Calculated properties

According to HISS, the (110) surface of Y3CTe (space group Cmcm) (14.6 Å film) has a work function of 2.89 eV.
According to HSE06, the (010) face of AuCaSr2 (space group Pnma, no. 62) (thickness t = 5.2 Å) has a work function of 2.39 eV.
According to vdW-DF2, MnAg4Au4Cu2 (space group Cm) has a density of states within about 0.4 eV of the Fermi level of 0.331 states/eV per atom, a spin polarisation near the Fermi level of -17.90 % and a largest spin moment on one atom of 3.785 μB.
At the mBEEF level, the (100) face of AlRh2Ta (space group I4/mmm, no. 139) (thickness t = 8.1 Å) shows a work function of 4.71 eV.
At the HSE06 level, the (001) face of Al12Cr (space group Im-3, no. 204) (thickness t = 3.7 Å) (remark: doubtful: it includes the strain energy of another functional's geometry) shows a surface energy of 1.01 J/m².
According to HSE06+D3(BJ), Ru on the Nb site (RuNb) (site 2 of 2) in NbSe2 (space group P6_3/mmc, no. 194) (substituted fraction x = 1/16) (remark: doubtful: the cells may differ in a second way, such as a distortion that only some of them made, so their differences needn't come from the stated change) has a substitution energy of 0.57 eV.
According to r²SCAN, neutral interstitial S (S_{i}) in Cd8S7Se (space group R3m, no. 160) (48-atom cell, μ_i = μ_i(pure element)) has a formation energy of 1.71 eV.
At the r²SCAN level, Pb2SeTe (space group Imma, no. 74) shows a formation energy of -0.58 eV per atom.